Computed values

At the rev-vdW-DF2 level, the band of the antisymmetric Si-H stretch of SiH2 bonded to Si (mixed with the Si-H stretch of SiH2 bonded to Ge and Si; one mode per cell) at the reacting site after the step Si2H6(g) → Si2H5* + H* (at the two atoms of one dimer (bare Si and bare Ge)) on clean Si(001)-(2×1) surface (2.4 nm² cell) (remark: not checked against measurements; the product may have lower forms) shows an IR intensity per cell with the field normal to the surface of 42 km/mol.